Computed values

r2SCAN+rVV10//rev-vdW-DF2 predicts that the reaction CCHCHCC* → CHCHC* + C2* on Ru(10-15) (remark: the same calculation in rev-vdW-DF2 missed its lab check) has an activation barrier from the adsorbed reactant of 0.95 eV.

r2SCAN+rVV10//rev-vdW-DF2 gives the H-transfer step from adsorbed SiH2OH to the Mo(111) surface, SiH2OH* → SiHOH* + H* (remark: the same calculation in rev-vdW-DF2 missed its lab check) an activation barrier from the adsorbed reactant of 0.23 eV.